compound & method & remark & result \\
\hline
V_O in amorphous In-Al-O (In:Al = 2:1 at. ratio) & HSE06 (relaxed in HSE06) & a learned potential made the glass; not checked against measurements; the RPA puts such levels lower in energy; leaves out sites that trap nothing; some of its traps are shallow in r2SCAN, and may ionise in a larger cell & SD of the (+2/0) CTL over sites 0.42 eV; standard deviation among sites of the charge-state transition level (+2/0), after any energetically downhill hop in either charge state 0.22 eV; site-to-site standard deviation of the ε(+2/0) charge-transition level, both charge states at the same site 0.26 eV \\
interstitial H in a non-crystalline Al-Sn-Zn mixed oxide (Al:Sn:Zn = 1:2:4 by moles of metal) & DD-PBE0 & a learned potential made the glass; not checked against measurements & standard deviation across defect sites of the +1/-1 thermodynamic transition level (non-hydride configurations excluded at charge -1) 0.25 eV \\
V_O in amorphous Sn-Zn-O (Sn:Zn = 1:1 at. ratio) & r2SCAN & a learned potential made the glass; not checked against measurements; the RPA puts such levels lower in energy; some of its traps are shallow in r2SCAN, and may ionise in a larger cell & SD of the (+2/0) CTL over sites 0.37 eV; standard deviation among sites of the charge-state transition level (+2/0), after any energetically downhill hop in either charge state 0.30 eV; site-to-site standard deviation of the ε(+2/0) charge-transition level, both charge states at the same site 0.24 eV \\